DFT results

| Compound | Space group | Case | Theory | Lowest optical phonon at the zone centre (negative if imaginary) [cm⁻¹] |
|---|---|---|---|---|
| InGa5P3Sb3 | P3m1, no. 156 | under 1 GPa | PBEsol | 23.41 |